{"compound": "HgCd2ZnS4", "space_group": "Pmn21", "system": "(010) surface", "method": "DFT (r2SCAN)", "ionization energy [eV]": 6.2}
{"compound": "R-3m HgIn(10-14) on I-42d CuGaTe2(103)", "method": "r2SCAN+rVV10", "shortest distance across [Å]": 2.61, "interface dipole [eV]": -0.490}
{"compound": "SiO2(001) [I-42d] with a hexagonal CdS(11-20) overlayer, fit 2", "method": "r2SCAN+rVV10 with HSE06 band edges", "valence offset (film less substrate) [eV]": 2.67, "conduction offset (film less substrate) [eV]": -2.96}
{"compound": "MgZnIn2N2S2", "space_group": "Pca21", "system": "carriers: electrons", "method": "HSE06 with spin-orbit coupling where it matters, over all directions", "mean electron effective mass [m_e]": 0.22}
{"compound": "hexagonal NbN(10-10)/ScPt3(110) interface, fit 2", "method": "r2SCAN+rVV10", "work of separation [J/m²]": 3.03, "shortest distance across [Å]": 2.02, "contact potential [eV]": 0.765}
{"compound": "Mg(0001)/cubic ZnS(110) interface", "method": "r2SCAN+rVV10", "remark": "this method failed a lab check: work of separation", "work of separation [J/m²]": 0.718}
{"compound": "P42/mnm SnO2(101) on P-31m BaSb2O6(11-20)", "method": "r2SCAN+rVV10 with HSE06 band edges", "valence offset (film less substrate) [eV]": 1.14, "conduction offset (film less substrate) [eV]": -0.875}
{"compound": "Au(111)/cubic CuI(111)A interface, fit 3", "method": "r2SCAN+rVV10", "remark": "this method failed a lab check: work of separation", "work of separation [J/m²]": 0.942}